Computed values

According to r2SCAN+rVV10, tetragonal Mo₂B(211) deposited on orthorhombic BaH₂(100) has a minimum interfacial distance of 1.81 Å and an interface dipole (ID) of 1.81 eV.
According to r2SCAN+rVV10, hexagonal LaZn₅(10-10) deposited on cubic CaO(100), coincidence cell 2 has a minimum interfacial distance of 2.05 Å and an interface dipole (ID) of 2.35 eV.